Calculated properties

Mg₆TiO₈ (Fm3̄m, #225), temperature: 600, mass of: Mg, mass: 87.6
functional: Boltzmann equation in the hybrid HSE06, with Mg's mass set to 87.6
direction-averaged lattice thermal conductivity κ_lat at 600 K from the HSE06 phonon BTE with one element's atomic mass altered: 3.97 W/(m K)
lattice thermal conductivity along the most conductive direction at 600 K from the Boltzmann transport equation (HSE06, atomic mass of one element changed): 3.97 W/(m K)
smallest principal value of the HSE06 BTE lattice thermal conductivity tensor at 600 K with the mass of one element artificially altered: 3.97 W/(m K)
HSE06 BTE anisotropy factor of κ_lat (max/min over directions) at T = 600 K with the mass of one atomic species changed: 1.00
HSE06-BTE mean phonon thermal conductivity κ_ph at 600 K with no isotope disorder and the mass of one element substituted: 4.03 W/(m K)
HSE06-BTE average phonon linewidth normalized by frequency at 600 K with mass substitution on one element: 5.68 %